Simulation summary

When the reaction SbH3(g) → SbH2* + H* (dissociative adsorption) at two bonded surface atoms (bare Si and bare Si) on H/Si(110) surface, H-covered everywhere but the reaction site (1.25 nm² cell) is calculated with r²SCAN+rVV10, the d(Sb–Si) at the TS (bond formed) is 3.11 Å, the d(H–Si) at the TS (bond formed) is 1.62 Å, the transition-state interatomic distance of the Sb–H bond broken in the reaction is 1.96 Å and the lower limit of the transition-state imaginary frequency is 95 cm⁻¹.